Compound, Symmetry, System, Method, Remark, Result
In4Ag(1 1 0) slab, I4/mmm, 4.6 Å slab, DFT-PBEsol, -, computed E_gap 0.00 eV
AgPd2Ca3(1 1 0) slab, P4/mmm, 7.5 Å slab, DFT-r2SCAN, -, mean nearest-neighbour distance 2.973 angstrom; slab thickness between the outermost nuclei 5.165 angstrom; shortest nearest-neighbor distance 2.836 angstrom
InTi8, I4/mmm, -, HISS, -, mean density of states in a window of roughly ±0.2 eV centred on EF 0.501 states/eV per atom
Zn2AuY3, P4/mmm, "V_Au^× defect, 24 atoms per supercell", DFT (LDA), -, mean density of states in a window of roughly ±0.4 eV centred on EF 0.886 states/eV per atom
OsK2Cs2O4, C2/m, "Sb_Os defect, 1 out of 4", SCAN+rVV10, doubtful: it includes the strain energy of another functional's geometry, substitution energy E_sub 0.48 eV
MgCd3Se3Te, P3m1, "As substituting for Se (site 3 of 3), 1 in 12", PET-OMAD-S (machine-learned potential), -, substitution energy E_sub 1.58 eV
IrFeTi2(1 1 0) slab, Fm-3m, 6.4 Å slab, PBEsol+DMFT, -, computed E_gap 0.00 eV
Al8Ga4PtPdY2, I4/mmm, -, DFT-PBEsol, -, average volume per atom 18.1 Å3/atom
Mo3Ta2, P4/mmm, "Nb_Mo defect (site 2 of 4), with 16.7% niobium", DFT (LDA), -, mean density of states in a window of roughly ±0.4 eV centred on EF 0.755 states/eV per atom
stannite-type CdCu2GeTe4, -, "Rh_Cd defect, 1 out of 4", PET-OMat-S (machine-learned potential), -, substitution energy E_sub 0.92 eV
AlSc2YC, P4/mmm, "Al_i^× defect, 30 atoms per supercell", DFT-r2SCAN, -, mean density of states in a window of roughly ±0.4 eV centred on EF 0.342 states/eV per atom
Zn6La2Ge3(10-10) slab, P-62m, 19.7 Å slab, DFT-HSE06, -, mean density of states in a window of roughly ±0.2 eV centred on EF 0.194 states/eV per atom
HfMoPt4Si6, Pm, "neutral Si vacancy (next to 2 Hf, 4 Pt and 2 Si), 24-atom cell, from the pure elements", DFT-HSE06, doubtful: it includes the strain energy of another functional's geometry, E_f 2.14 eV
Sc3Hf4Zr4, Immm, "(110) surface, 7.7 Å film", DFT-HSE06, -, work function Φ 4.29 eV
RuV8(1 1 0) slab, I4/mmm, 18.8 Å slab, DFT-r2SCAN, -, mean nearest-neighbour distance 2.539 angstrom; slab thickness between the outermost nuclei 16.73 angstrom; shortest nearest-neighbor distance 2.517 angstrom
AlSnS2, R-3m, "(11-20) surface, 6.9 Å film", BLYP, -, mean density of states in a window of roughly ±0.2 eV centred on EF 0.216 states/eV per atom
RuTaSi(0 1 0) slab, Pnma, 3.8 Å slab, DFT-r2SCAN, -, mean density of states in a window of roughly ±0.2 eV centred on EF 0.727 states/eV per atom
B2NP, P-4m2, "(100) surface, 4.3 Å film", DFT-r2SCAN, -, mean nearest-neighbour distance 1.696 angstrom; slab thickness between the outermost nuclei 3.571 angstrom; shortest nearest-neighbor distance 1.558 angstrom
Zr8N3O2(1 0 0) slab, C2/m, 15.6 Å slab, DFT-HSE06, -, computed E_gap 0.00 eV
AgPd14Mn, P4/mmm, "B_i^× defect, 32-atom host supercell, chemical potentials taken from the elemental phases", DFT-r2SCAN, -, E_f -1.16 eV
Li2VGeO5, P4/nmm, -, DFT-HSE06, -, computed occupied-unoccupied gap 3.501 eV; maximum spin magnetic moment on a single atom 0.776 Bohr magnetons
CdLiRbS2, I-4m2, "V_Li^× defect, 25 atoms per supercell", DFT-HSE06, -, computed largest energy gap near the Fermi level 3.040 eV; computed occupied-unoccupied gap 0.000 eV
Si5CGe4(0 1 0) slab, Cm, 7.5 Å slab, DFT (LDA), doubtful: it includes the strain energy of another functional's geometry, surface energy σ 1.23 J m⁻²
VCrRbCl6(11-20) slab, P312, 9.3 Å slab, DFT-r2SCAN, -, mean nearest-neighbour distance 2.441 angstrom; slab thickness between the outermost nuclei 8.863 angstrom; shortest nearest-neighbor distance 2.262 angstrom